DFT results

At the hybrid DFT (HSE06) level, Sb diffusing interstitially in InP (path: the lowest for long-range travel, charge +1) shows an Em of 1.10 eV.